Computed values

La3Ga5TaO14 (P321), (11-21) surface, ending in 2 O over O / r2SCAN / workfunction 2.94 eV
monoclinic calcium scandium molybdenum oxide Ca₂ScMoO₆ (P2₁/c), (010)-oriented surface, top layer O, then O and Ca, from the bulk band edges / HSE06 / valence band maximum below the vacuum level 4.96 eV
MgHg2Te3 (Cmc21), Te vacancy, site 8b at 0.16 0.33 0.87, in the growth that favours it most / r2SCAN+rVV10 with HSE06 band edges (remark: further charges may be stable) / formation energy for EF in the middle of the band gap 1.31 eV
tetragonal thulium palladium silicide TmPd₂Si₂ (I4/mmm), (103)-oriented surface, top layer Pd, then Si / r2SCAN / workfunction 4.22 eV
RuIrO4 (Cmmm), (110) surface, ending in O over Ir / r2SCAN / workfunction 6.08 eV
Cu₂CdSi₀.₂₅Ge₀.₇₅S₄ (Pmn2₁), random solid solution / r2SCAN / formation energy -0.55 eV atom⁻¹
GeNTe (C2/m), (023) surface, ending in N over half a plane of Te and N, from the bulk band edges / HSE06 / valence band maximum below the vacuum level 4.38 eV
tetragonal aluminum nitride AlN (P4₂/mnm), P replacing N (P_{N}), Δμ at the growth limit of lowest defect ΔHf / r2SCAN with HSE06 band edges (remark: further charges may be stable) / formation energy for EF in the middle of the band gap 2.85 eV
orthorhombic thorium sulfide Th₂S₅ (Pbcn), S monovacancy (V_{S}), Wyckoff position 8d at (0.1, 0.4, 0.15), chemical potential limit that minimizes the defect formation energy / r2SCAN with HSE06 band edges (remark: further charges may be stable) / formation energy in the +2 charge state with the Fermi level at the valence band maximum 0.00 eV / formation energy in the +1 charge state with the Fermi level at the valence band maximum 0.56 eV / formation energy in the 0 charge state with the Fermi level at the valence band maximum 0.60 eV
tetragonal Ga₂Se₂Te (I4₁md), (101)-oriented surface, top layer a half layer of Ga, then 3 Se, from the bulk band edges / HSE06 / valence band maximum below the vacuum level 5.53 eV
monoclinic rubidium actinium bismuth sulfide Rb₃Ac₂BiS₆ (C2/m), Ni replacing Bi (Ni_{Bi}), Δμ at the growth limit of lowest defect ΔHf / r2SCAN+rVV10 with HSE06 band edges / formation energy in the +3 charge state with the Fermi level at the valence band maximum 0.76 eV / formation energy in the +2 charge state with the Fermi level at the valence band maximum 1.02 eV / formation energy in the 0 charge state with the Fermi level at the valence band maximum 2.78 eV / formation energy in the -1 charge state with the Fermi level at the valence band maximum 3.61 eV / formation energy in the -2 charge state with the Fermi level at the valence band maximum 5.86 eV / formation energy in the -3 charge state with the Fermi level at the valence band maximum 9.34 eV
Cu9Fe9S16 (P-42m), (110) surface, ending in Cu2Fe2S4 over Cu3Fe3S4 / r2SCAN / workfunction 5.41 eV